Calculated properties

Compound	Symmetry	Method	Effective mass of electrons [m_e]
CsMnGa$_2$(PO$_4$)$_3$·2H$_2$O	No. 15	r2SCAN+U	0.47
Rb$_6$Br$_5$F	No. 12	r2SCAN+rVV10	0.40
Li$_4$MgPoO$_6$	No. 5	DFT (r2SCAN)	0.77
Ra2Ca2Sb2O	I4/mmm	r2SCAN+rVV10	0.24
Fr2RbGdF6	Fm-3m	DFT (r2SCAN)	0.43
barium manganate(V)	No. 166	r2SCAN+U	3.00
CsKWS$_4$	No. 11	r2SCAN+rVV10	2.00
CsS2IO8	C2/m	DFT (r2SCAN)	0.93
calcium peroxide	No. 63	DFT (r2SCAN)	0.92
lead chloride iodide	No. 62	r2SCAN+rVV10	0.43
GeSbSe	Pnna	r2SCAN+rVV10	0.33
Li$_2$TaNbO$_6$	No. 146	DFT (r2SCAN)	1.80
C$_5$H$_3$BrN$_2$S	No. 14	r2SCAN+rVV10	3.60
NaTlRuF$_6$	No. 149	DFT (r2SCAN)	15.00
C$_{26}$H$_{10}$N$_4$S$_4$	No. 2	r2SCAN+rVV10	1.70
Li$_2$SnSe$_3$·7H$_2$O	No. 2	r2SCAN+rVV10	0.60